* Ca4PtAu [P4/mmm, No. 123]: DFT (PBEsol) electronic density of states near the Fermi level (within about 0.2 eV) 0.431 states/eV per atom, polycrystalline shear modulus in the Voigt-Reuss-Hill approximation 14.65 GPa, Young's modulus (Voigt–Reuss–Hill average) 39.38 GPa, C11 61.27 GPa, C12 44.20 GPa, C13 21.74 GPa
* Zr6C3N2 [C2/m, No. 12], (110) face, 4.7 Å slab: hybrid DFT (HSE06) electronic density of states near the Fermi level (within about 0.2 eV) 0.463 states/eV per atom
* RhSb3S8 [R-3m, No. 166], 2D slab, layer number N = 1: rev-vdW-DF2 electronic density of states near the Fermi level (within about 0.2 eV) 0.567 states/eV per atom
* W3Al8 [C2/m, No. 12], (100) face, 4.5 Å slab: hybrid DFT (HSE06) electronic density of states near the Fermi level (within about 0.2 eV) 0.387 states/eV per atom
* Mn6Ga5Al [Cmmm], (010) surface, 5.7 Å film: DFT (r2SCAN) electronic density of states near the Fermi level (within about 0.2 eV) 0.509 states/eV per atom, highest spin moment of any atom 3.962 μB
* Zr5AgIn4 [P4/mmm, No. 123], (110) face, 8.8 Å slab: r²SCAN+rVV10 electronic density of states near the Fermi level (within about 0.2 eV) 1.023 states/eV per atom
* BaSr2Ag6 [P6/mmm]: DFT (r2SCAN) electronic density of states near the Fermi level (within about 0.2 eV) 0.356 states/eV per atom
* La2Pd2SiAs [P-6m2, No. 187]: DFT (PBEsol) electronic density of states near the Fermi level (within about 0.2 eV) 0.570 states/eV per atom, polycrystalline shear modulus in the Voigt-Reuss-Hill approximation 36.26 GPa, Young's modulus (Voigt–Reuss–Hill average) 97.13 GPa, C11 173.6 GPa, C12 106.8 GPa, C13 68.63 GPa
* HfSbTe [Immm, No. 71]: hybrid DFT (HSE06) electronic density of states near the Fermi level (within about 0.2 eV) 0.121 states/eV per atom
* CoTi2Se4, (110) film, about 10 Å thick: DFT (r2SCAN) electronic density of states near the Fermi level (within about 0.2 eV) 0.403 states/eV per atom, spin polarization near the Fermi level -17.79 %, highest spin moment of any atom 1.522 μB
* Zr6N5 [C2/m, No. 12], (110) face, 13.9 Å slab: TASK electronic density of states near the Fermi level (within about 0.2 eV) 0.378 states/eV per atom
* TiNi2Cu [Pmmn], (001) surface, 8.7 Å film: DFT-LDA electronic density of states near the Fermi level (within about 0.2 eV) 0.685 states/eV per atom